{"compound": "MgZn₄S₅", "space_group": "I4̄", "system": "on the lattice of MgZn4Se5", "method": "r²SCAN", "remark": "without LO-TO splitting", "highest phonon wavenumber at q = 0 (without LO–TO splitting) [cm-1]": 282}
{"compound": "Ti₄CO", "space_group": "P2/m", "system": "on the lattice of Zr4CO", "method": "GGA-PBEsol", "remark": "without LO-TO splitting", "highest phonon wavenumber at q = 0 (without LO–TO splitting) [cm-1]": 584}
{"compound": "V₃S₂", "space_group": "I4/mmm", "method": "HSE06+D3(BJ)", "remark": "doubtful: it relaxed to a cell whose proportions differ from the given one's by over 8%; without LO-TO splitting", "highest phonon wavenumber at q = 0 (without LO–TO splitting) [cm-1]": 439}
{"compound": "CoB", "space_group": "Pnma", "method": "r²SCAN", "remark": "without LO-TO splitting", "highest phonon wavenumber at q = 0 (without LO–TO splitting) [cm-1]": 736}